DFT results

PBE+U gives KLiMn3O6 (C2) (at 8 GPa) (remark: doubtful) a hole effective mass (harmonic mean over directions) of 7.672 m_0.

GGA-PBEsol gives monoclinic MgZn2O3 (C2/m) (+0.75% (001) biaxial strain) (remark: doubtful) a hole effective mass (harmonic mean over directions) of 1.674 m_0.

PBE+D3 gives a sheet of In3GaS4 a hole effective mass (harmonic mean over directions) of 4.553 m_0.

vdW-DF predicts that monoclinic Ga2AlBN4 (Pm) has a hole effective mass (harmonic mean over directions) of 0.632 m_0.

GGA-PBE gives trigonal SnSi5C6 (P3m1) (biaxially strained by +2.25% in the (0001) plane, cell otherwise fixed) a hole effective mass (harmonic mean over directions) of 0.628 m_0 and an avg. in-plane stress (+ = tension) of 10.37 GPa.

GGA-PBEsol predicts that Ca2PbSnO6 (I4/m) (remark: doubtful) has a hole effective mass (harmonic mean over directions) of 1.512 m_0.

LAK gives rhombohedral KHgBr3 (R3c) (remark: doubtful) a hole effective mass (harmonic mean over directions) of 0.833 m_0.

LAK predicts that LiInTe2 (P3m1) has a hole effective mass (harmonic mean over directions) of 0.525 m_0.

vdW-DF-cx predicts that trigonal Ca3SnBr8 (P3m1) has a hole effective mass (harmonic mean over directions) of 2.801 m_0.

GGA-PBE predicts that matlockite-type BaFCl (P4/nmm) has a hole effective mass (harmonic mean over directions) of 1.698 m_0.

GLLB-SC gives B1 ZnO (+0.8% (001) biaxial strain) a hole effective mass (harmonic mean over directions) of 0.850 m_0. Measurements on unstrained ZnO (wurtzite, P63mc) find a hole mass of 0.59 m_e (single value).

WC gives rhombohedral YSc2In2N5 (R3m) (-3% (0001) biaxial strain) a hole effective mass (harmonic mean over directions) of 0.419 m_0.